First-principles data

At the r2SCAN level, the B interstitial (B$_{\mathrm{i}}$) in α-quartz silica (charge +1, atom: O with 1 B at 1.31 Å and 1 Si at 1.63 Å, part of the defect) (remark: the vacancy's electrons may be shared out unevenly) shows a Bader charge of O (ground state) of -1.61 e and a change in the Bader charge of O (from the perfect crystal) of 0.01 e.
At the r²SCAN on r²SCAN+rVV10 geometries level, an O atom (in C9H17HfN2O3; bonded to O and C) of the adsorbed product of the step O-Hf(C5H5)(NMe2)2* + O3 → O-Hf(C5H5)(NMe2)(NMeCH2-OOOH)* (earlier: HfCp(NMe2)3 binds at O-H and loses NMe2 as HNMe2) on hydroxylated monoclinic HfO$_2$ (-111) facet with 2.3 terminal OH and 2.3 μ-OH groups per nm² (coverage 0.76 × 10¹⁴ cm⁻²) (remark: the product may have lower forms; less sure, as electrons probably drifted into a level that the hole pulls down) shows a Bader charge of O (with the core hole, counting its charge) of -0.29 e and an adsorbate's gain of Bader electrons with the core hole (which overstates the charge transfer) of 0.19.
At the r²SCAN on r²SCAN+rVV10 geometries level, a surface O atom (bonded to 5 Al; 2.2 Å below the adsorbate-free surface's top heavy atom; one of 2 alike) beside the adsorbed product of the step HfCl4 → HfCl3* + Cl* on clean α-Al$_2$O$_3$(0001) (coverage 0.73 × 10¹⁴ cm⁻²) (remark: the product may have lower forms) shows a Bader charge of O (ground state) of -1.70 e, a Bader charge of O (with the core hole, counting its charge) of -0.99 e and a range of the initial-state O 1s shifts over the like atoms (highest less lowest) of 0.12 eV.